Fr2PbF4 (Fd-3m) by DFT (r2SCAN) -> density 6.02 g/cm³, energy above competing phases 111 meV/atom
Li2NiMn3O8 (No. 166) by DFT-PBE -> density 4.38 g/cm³, energy above competing phases 14 meV/atom, cohesive energy 4.92 eV/atom, states at Fermi level 0.05 per eV per atom